DFT results

Task: estimate the r2SCAN ΔSCF result for an O atom (neighbours Zn at 1.91 Å (which has 3 O), Ga at 1.93 Å (4 O), Zn at 2.12 Å (4 O), In at 2.26 Å (5 O); 2.48 Å from the defect) at an O vacancy (charge +2; the missing O was bonded to 2 In and 1 Zn; nearest metals In at 2.2 Å, In at 2.4 Å, Zn at 2.6 Å, Zn at 3.7 Å and Zn at 3.7 Å) in amorphous InGaZnO4 of low density (5.53 g/cm³) (remark: not checked against measurements; a learned potential made the glass; without the cell's charged background, about 0.2 eV higher per unit of positive charge).
Answer: core-level O 1s binding-energy shift (relative to its element's mean in the defect-free film) 0.68 eV

Q: What does r2SCAN+rVV10 give for wurtzite AlN co-doped with Ca (4.17% of cation sites) and Ti (4.17% of cation sites) (σ = 0, single SQS configuration, Al44Ca2Ti2N48)?
A: The mean Born effective charge of N (perpendicular to c) is -2.57 e and the mean Born effective charge of N (along c) is -2.74 e.

Q: What does rev-vdW-DF2//r2SCAN+rVV10 give for the reaction OH* + CF3COOH → O2CCF3* + H2O (surface group's replacement) on hydroxylated anatase TiO2(001) with 4.7 terminal OH/nm² (surface supercell of 1.28 nm²) (remark: not checked against measurements; a higher saddle may lie on the way; the saddle covers only a later part of the step)?
A: The activation barrier (from the adsorbed state) is 0.23 eV, the transition-state energy (relative to the separated reactants) is -0.59 eV, the reverse barrier (from the adsorbed products) is 0.01 eV and the overall barrier (largest rise from any state to a later one, desorption included) is 0.88 eV.

Q: What does LAK on r2SCAN geometries give for an H atom (neighbours Zn at 1.70 Å (which has 3 O), Zn at 1.98 Å (3 O), In at 2.11 Å (4 O); nearest O at 2.80 and 2.84 Å) at an O vacancy holding two H (charge +2; as one H on metal and a hydroxyl; the missing O was bonded to 1 In and 3 Zn; nearest metals Zn at 1.9 Å, Zn at 2.2 Å, In at 2.3 Å, Zn at 2.8 Å and Zn at 3.1 Å) in amorphous indium zinc oxide with an atomic In:Zn ratio of 1:5 (remark: such values missed their lab check, which had only other elements; a learned potential made the glass)?
A: The quadrupole coupling C_Q of ²H is 0.046 MHz and the field-gradient asymmetry η is 0.55.

Task: estimate the PBEsol ΔSCF on r2SCAN+rVV10 geometries result for a C atom (in CO; bonded to O, and to 3 Rh of the surface) of reacted Co(CO)3(NO) (split into C2CoNO3 (on Rh) and CO (on Rh)) on clean Rh(111) (adsorbate coverage of 1.01 per nm²) (remark: its lab check passed, but had no case like this; other products may be lower).
Answer: core-level C 1s binding energy (from the Fermi level, calibrated to one measured line) 285.40 eV

Q: What does r2SCAN molecular dynamics give for a recoiling Si atom in SiC [P63mc] (4H polytype, on one of the polytype's inequivalent sites, bonded to 4 C, 192-atom cell at 0 K, kicked about 3° off the line of one of its bonds, towards that neighbour, 3° from pointing at a bonded neighbour, 109° from the c axis, on a line that passes 0.1 Å from the C atom 1.9 Å ahead, one trajectory after a recoil of 22.6 eV)?
A: The distance of the struck atom from its site (at 37.84 fs) is 0.98 Å, the distance of the struck atom from its site (at 55.08 fs) is 0.60 Å, the distance of the struck atom from its site (at 83.94 fs) is 0.14 Å, the distance of the struck atom from its site (at 124.76 fs) is 0.29 Å, the distance of the struck atom from its site (at 186.19 fs) is 0.22 Å and the distance of the struck atom from its site (at 276.23 fs) is 0.24 Å.

Task: estimate the r2SCAN+rVV10 result for the rutile phase of TiO2 ((101) film strained by 50% of its lattice mismatch with SnO2, P1 phase) (remark: not checked against measurements; its symmetry isn't settled).
Answer: mean bond length of Ti 1.959 Å, shortest bond of Ti 1.881 Å, effective coordination number of Ti 5.8, largest displacement of Ti from its ideal site 0.12 Å and largest displacement of O from its ideal site 0.02 Å

Task: estimate the r2SCAN on HSE06 geometries result for interstitial N in alpha-quartz SiO2 [P3221] (charge -2, spin 1/2, about C1 symmetry, nucleus: O with 2 Si at 1.59 to 1.62 Å, 3.1 Å from the atom with the most spin) (remark: this charge is never the stable one).
Answer: quadrupole coupling eQVzz/h of ¹⁷O -5.31 MHz and net spin on the atom (in its Voronoi cell) 0.005 electrons

Task: estimate the HSE06 on r2SCAN geometries result for an O atom (bonded to 3 In and 1 Zn at 2.07 to 2.28 Å) in amorphous indium zinc oxide with an atomic In:Zn ratio of 5:1 (sample 2, generated by quenching, no defect introduced) (remark: such values missed their lab check; a learned potential made the glass).
Answer: quadrupole coupling C_Q of ¹⁷O 3.59 MHz

Q: What does HISS give for an O vacancy with 2 of its neighboring O swapped for 2 N, near the a-Al2O3/a-InGaZnO4 interface (2.4 angstroms inside the InGaZnO4 (amorphous) from interface 1) (remark: one site in one model; one charge is only metastable; the glass itself may hold the carrier; a nearby site is lower; a lower state of another sort isn't counted; the defect moves or rebonds away from this site; includes a wider rearrangement of the stack; the same calculation in HSE06 missed its lab check)?
A: The transition level above valence band of amorphous InGaZnO4 (+2/+1) is 4.08 eV.

Q: What does DFT-LDA give for antiparallel-stacked bilayer SnSe2 (AbC CbA) (1 GPa pressure applied perpendicular to the layers, first letter is the lowest site, anion sites in capitals) (remark: not checked against measurements)?
A: The energy (enthalpy) relative to AbC AcB stacking is 189.60 meV per unit cell and the interlayer spacing between the facing atomic planes is 3.549 Å.

Task: estimate the LAK on r2SCAN geometries result for an O atom (bonded to 2 In and 2 Zn; 3.03 Å from the defect) at an O vacancy (charge 0; the missing O was bonded to 3 In and 1 Zn; nearest metals In at 1.2 Å, Zn at 2.1 Å, In at 2.3 Å, In at 3.1 Å and In at 3.2 Å) in amorphous indium zinc oxide with an atomic In:Zn ratio of 1:2 (remark: such values missed their lab check; a learned potential made the glass; the structure isn't a minimum in HSE06).
Answer: quadrupole coupling C_Q of ¹⁷O 2.86 MHz

Task: estimate the ωB97X-D3(BJ) result for the oxidative addition reaction Co(CH2CHCH2)(CO)2 + SiH4 → CoH(CH2CHCH2)(SiH3)(CO)2 in the gas phase.
Answer: Hirshfeld charge on the Co in the first reactant -0.01 e, Si-H distance (reacting bond in the second reactant) 1.48 Å, Si-H Mayer bond order (reacting bond in the second reactant) 0.96 and Hirshfeld charge on the Si in the second reactant 0.29 e

Q: What does harmonic transition-state theory on optB88-vdW//rev-vdW-DF2 give for the reaction Ni(dmap)* + H* → Ni* + Hdmap* on Si-terminated NiSi2(111) (Hdmap: 1-dimethylamino-2-propanol, dmap: 1-dimethylamino-2-propoxide) (remark: the same calculation in rev-vdW-DF2 missed its lab check on barriers; the saddle is only one stage's, and another may be higher; DFT didn't follow the whole path)?
A: The log10 of the forward rate constant in s⁻¹ (200 °C, per site at unit coverages) is -7.5, the log10 of the forward rate constant in s⁻¹ (300 °C, per site at unit coverages) is -3.5, the log10 of the forward rate constant in s⁻¹ (400 °C, per site at unit coverages) is -0.8 and the log10 of the backward rate constant in s⁻¹ (300 °C, per site at unit coverages) is 8.2.

Task: estimate the rev-vdW-DF2 result for Al in place of one Ni atom 1.6 Å below the Ni/Si-terminated NiSi(010) surface (axes b < a < c) (remark: this method missed its lab check on pure metals; metastable, as a structure with a displaced host atom lies lower).
Answer: substitution energy (Al taken from solid Al, Ni returned to ferromagnetic solid Ni) 1.49 eV and segregation energy (from the like site 5.0 Å deep, negative if this site is favored) -0.49 eV

Task: estimate the HSE06+rVV10 on r2SCAN+rVV10 geometries result for Sb adatom on freestanding h-BN monolayer with one B vacancy and 3 O substituents on its rim (remark: not checked against measurements; assumes that the spin changes freely).
Answer: barrier to pass through the sheet from where it lands 5.32 eV

Task: estimate the a mean-field microkinetic model on rev-vdW-DF2 (worse than guessing on published processes) result for thermal atomic layer deposition of Mo on Mo(110) using Mo(C6H6)(CO)3, O2 and H2, pulsed in that order (doses: 10 Pa for 2 s then 100 Pa for 10 s then 100 Pa for 10 s, with 5 s purges) (remark: this model missed its lab check; the model has no sink for the precursor's carbon, so any that stays limits growth; saturation is unsure, as dense layers rebuild the surface; no growth of Mo, with solid MoO2 favoured; that may be false, as this functional puts deposition too far uphill; the lack of growth may be false, as a ligand can't leave in the model).
Answer: net Mo growth per cycle (100 °C) 0.00 atoms/nm² and net Mo growth per cycle (200 °C) 0.00 atoms/nm²

Q: What does HSE06 hybrid DFT give for a •Si≡C3 center with H added close to the SiO2/4H-SiC{0001} interface of model 3 (4H-SiC(0001) Si-face/SiO2, interface no. 1, 0.7 Å on the semiconductor side) (remark: one site in one model; shallow levels aren't counted; a lower structure may be missing)?
A: The stable charge across the gap of 4H-SiC is 0.00 e.

Q: What does one-shot HSE06 on r2SCAN+rVV10 orbitals and geometries give for a free-standing (111) slab of monoclinic (P21/c) Hf0.5Zr0.5O2 with 5 cation layers (Hf and Zr ordered on alternate planes, 1 peroxide-forming O added to each side of the 49 Å² slab cell) (remark: this method missed its lab check; the k-mesh can miss a band edge)?
A: The ionisation energy (from the bulk band edge, face with the higher vacuum level) is 8.29 eV and the ionisation energy (from the bulk band edge, face with the lower vacuum level) is 8.21 eV.

Q: What does transition-state theory on r2SCAN+rVV10 (no better than guessing on published processes) give for the initial uptake of MoO2Cl2 after the inhibitor acetylacetone (enol) (100 Pa; a full layer wherever it stays) on bare C54-TiSi2(001) versus amorphous HfO2 with 6.7 OH per nm² (precursor at 10 Pa) (remark: this method missed its lab check on sticking probabilities; first steps on ideal surfaces, not a film's selectivity; one patch of a glass that a learned potential made; the limits are for a further step that takes 1 s or no time; the slab has a lower form; this approach missed its lab check on selectivity; uptake on HfO2 is rough; uptake on TiSi2(001) is rough)?
A: The lower limit of log10 of the uptake rate on TiSi2(001) over that on HfO2 (400 °C) is 2.0 and the upper limit of log10 of the uptake rate on TiSi2(001) over that on HfO2 (400 °C) is 6.5.

Task: estimate the ωB97M-V//ωB97X-D3(BJ) result for the gas-phase dissociative ionization e⁻ + Si(NMe2)4 → Si(NMe2)3⁺ + NMe2 + 2 e⁻ (remark: not checked against measurements).
Answer: thermochemical threshold energy at 0 K 9.09 eV

Q: What does rev-vdW-DF2 give for Ta in place of one Si atom 4.5 Å below the Si-terminated IrSi(011) surface (axes b < a < c) (remark: this method missed its lab check on pure metals; a whole plane shifted sideways, so it may depend on the slab's size)?
A: The substitution energy (Ta taken from solid Ta, Si returned to solid Si) is 0.92 eV.

Task: estimate the DD-PBE0 result for O-site vacancy in 1:2 In:Ga amorphous oxide (cation atomic ratio) (mean over samples, EF = Ec, versus ½O2) (remark: a learned potential made the glass; not checked against measurements).
Answer: lowest formation energy plus long-range migration barrier (charge +2) 4.80 eV

Task: estimate the ωB97M-V/SMD//B3LYP-D4 with no outer waters result for [InBr(H2O)5]²⁺(aq) (singlet with an octahedral ligand arrangement).
Answer: HOMO energy -10.409 eV, LUMO energy (may be a diffuse state) -0.224 eV, continuum solvation energy -1045.2 kJ/mol and dipole moment (about the center of mass) 21.93 D